Calculated properties

amorphous InGaZnO4, O atom (neighbours Ga at 1.85 Å (which has 4 O), In at 2.12 Å (5 O), In at 2.15 Å (5 O); 3.6 Å from the defect) at an O vacancy (charge 0; the missing O was bonded to 3 In and 1 Ga; nearest metals Ga at 1.4 Å, In at 1.9 Å, In at 2.2 Å, In at 2.6 Å and Ga at 3.4 Å) by HSE06 ΔSCF on r2SCAN geometries (remark: not checked against measurements; a learned potential made the glass) => core-level O 1s binding-energy shift (relative to its element's mean in the defect-free film) -0.16 eV
Si(110)/SiO<sub>2</sub>/HfO<sub>2</sub> stack, O atom (bonded to 2 Si at 1.61 Å with an angle of 132°; 2.6 Å into the amorphous SiO2 from the Si/SiO2 interface at the channel's lower face) in a stack by HSE06 ΔSCF (remark: atoms' shifts narrowly missed their lab check; one small model of the interface) => core-level O 1s binding-energy shift (relative to the mean line inside the amorphous SiO2 on the channel's upper face) -0.19 eV
m-hafnia, Ru<sub>i</sub> defect, charge 0, atom: O with 1 Ru at 2.08 Å and 3 Hf at 2.08 to 2.21 Å, 2.1 Å from the defect by HSE06 ΔSCF on r2SCAN geometries (remark: such values missed their lab check) => core-level O 1s binding-energy shift (relative to the same site in the perfect crystal) 0.45 eV, core-level O 1s binding-energy shift (relative to the mean over O's sites in the perfect crystal) 0.19 eV
amorphous HfO2 on amorphous InGaZnO4, O atom (bonded to 1 Ga at 1.86 Å and 2 Hf at 2.02 to 2.13 Å; 0.7 Å into the amorphous HfO2 from the interface) in a stack by HSE06 ΔSCF (remark: atoms' shifts narrowly missed their lab check; one small model of the interface; the band offset between the layers probably has the wrong sign) => core-level O 1s binding-energy shift (relative to the mean line inside the amorphous InGaZnO4) 0.32 eV